Computed values

r2SCAN predicts that Hf at the Zr position (HfZr) in Zr3CN (R-3) (site fraction 1/18) has a near-Fermi-level density of states (DOS, window half-width ≈ 0.4 eV) of 0.572 states/eV per atom.
PET-OMat-S+D3(BJ) (machine-learned potential) gives a sheet of W2SSe3 (C2/m) (1 ML) a cleaving energy of 0.55 J/m².